Calculated properties

* wurtzite AlN (P63mc), Be on Al's site next to C on N's site, charge +1, spin 1/2, about Cs symmetry, nucleus: Al with 4 N at 1.87 to 2.02 Å, 3.0 Å from the atom with the most spin, mean of 2 alike: r²SCAN on HSE06 geometries (remark: this charge is never the stable one; the isotropic part lacks core polarization) ²⁷Al isotropic hyperfine coupling constant 34.1 MHz, ²⁷Al dipolar hyperfine coupling b (A∥ = a_iso + 2b) 3.75 MHz